DFT results

Crystal	Symmetry	System	Functional	Remark	Result
GdBi2O4Cl	P4/mmm	-	PBEsol	-	largest spin moment on one atom 6.775 μB
CaNi4O8	R-3m	-	LDA+U	-	largest spin moment on one atom 1.744 μB
FrRuF$_6$	No. 166	(11-20) slab, 12.2 Å film	HSE06	-	largest spin moment on one atom 1.895 μB
Ca$_2$MnSnSe$_4$	No. 10	-	PBEsol	-	largest spin moment on one atom 4.459 μB
barium cobalt tantalum oxide (Ba4CoTaO8)	Cmmm, orthorhombic	-	PBEsol	-	largest spin moment on one atom 0.000 μB
antifluorite lithium oxide	-	substitutional Mn on the Li site, 1 in 32	r²SCAN	-	largest spin moment on one atom 3.680 μB
MnS6F2	C2/m	sheet, 2 layers	r2SCAN+D3(BJ)	not the ground state	largest spin moment on one atom 4.369 μB
MnFe$_8$Pt$_2$Pd	No. 6	neutral Mn antisite on the Fe site (site 2 of 5), 24-atom cell	HSE06	not the ground state	largest spin moment on one atom 3.994 μB
CaNi$_2$O$_5$	No. 63	-	HISS	not the ground state	largest spin moment on one atom 1.481 μB
Mn$_2$Ag$_2$AlS$_6$	No. 12	(1 1 0) slab, 9.7 Å film	HSE06	-	largest spin moment on one atom 3.662 μB
CdNiF$_4$	-	(010) slab, about 10 Å thick ({110} on the underlying tetragonal axes), with Cl for the outermost F	r²SCAN	-	largest spin moment on one atom 1.757 μB
Li2MgZnN2	R3m	neutral Zn-on-N antisite (next to 4 Li, 3 Mg and 1 Zn), 24-atom cell	r²SCAN	-	largest spin moment on one atom 0.148 μB
Fe$_4$CoPd$_2$Ni	No. 123	-	HSE06	-	largest spin moment on one atom 3.317 μB
CrAs2	Cmc21	(110) surface, 8.8 Å film	r²SCAN	-	largest spin moment on one atom 3.185 μB
Rb2Ag2HfS4	C222	Sr substituting for Rb, 1 in 8	mTASK	-	largest spin moment on one atom 0.232 μB
SrCoAsO6	P312	(11-20) surface, 9.7 Å film	r2SCAN+rVV10	-	largest spin moment on one atom 1.233 μB
Cs$_2$IrOCl$_5$	No. 63	-	HISS	-	largest spin moment on one atom 0.897 μB
MgVO$_3$	No. 63	-	PBEsol+SOC	-	largest spin moment on one atom 0.994 μB; largest orbital moment on one atom, in size 0.024 μB
SbVO$_4$	No. 109	-	r2SCAN+D3(BJ)	-	largest spin moment on one atom 1.616 μB
calcium lanthanum ruthenium oxide (Ca2LaRuO6)	R-3, rhombohedral	-	r²SCAN	-	largest spin moment on one atom 2.110 μB; median energy of the optical transitions 6.261 eV
Br4Cl2RuTl2	C2/m	(001) surface plane, 11.6 Å film	HSE06	-	largest spin moment on one atom 1.628 μB
Cs2UBr6(111)	Fm-3m	6.4 Å film	rMS-RPBEl	-	largest spin moment on one atom 2.050 μB
Mg$_3$MnO$_4$	No. 65	-	TASK	-	largest spin moment on one atom 4.573 μB
CaV2O5	P21/m	-	BLYP	-	largest spin moment on one atom 0.924 μB
gadolinium oxytelluride (Gd$_2$O$_2$Te)	No. 139	(1 0 1) slab, 3.7 Å film	PBEsol+SOC	-	largest spin moment on one atom 6.722 μB; largest orbital moment on one atom, in size 0.025 μB
InMnF$_3$	No. 40	(0 1 0) slab, 13.5 Å film	optB88-vdW	not the ground state	largest spin moment on one atom 4.603 μB
Mn$_2$Sn$_3$O$_8$	No. 12	(1 0 0) slab, 10.0 Å film	HSE06	-	largest spin moment on one atom 4.358 μB
manganese diantimonide (MnSb$_2$)	No. 205	(1 1 1) slab, 11.2 Å film	HSE06	-	largest spin moment on one atom 4.075 μB
orthorhombic BeSiN2	Pna21	Mo substituting for Si, 1 in 8	r2SCAN+D3(BJ)-ATM	doubtful: the result may have an error that comes from the set-up or the analysis	largest spin moment on one atom 1.095 μB
chromium disilicide (CrSi$_2$)	No. 70	(0 1 0) slab, 9.5 Å film	LAK	doubtful	largest spin moment on one atom 2.105 μB
europium hydride bromide (EuHBr)	No. 129	-	MS1	-	largest spin moment on one atom 6.641 μB
Li$_2$NiO$_2$	-	(0001) slab, about 10 Å thick	PBEsol+SOC	-	largest spin moment on one atom 1.490 μB; largest orbital moment on one atom, in size 0.134 μB